Calculated properties

## MgYAg in P31m, neutral V(Y) center, 27-atom simulation cell
r²SCAN results
mean outward relaxation of the nearest neighbours around the defect: -0.053 Å
displacement d_max of the most displaced host atom: 0.286 Å

## ordered Sn₀.₅Ge₀.₅O₂ in I-4m2, neutral V(Ge) center, 30-atom simulation cell
GGA-PBE results
mean outward relaxation of the nearest neighbours around the defect: 0.141 Å
displacement d_max of the most displaced host atom: 0.796 Å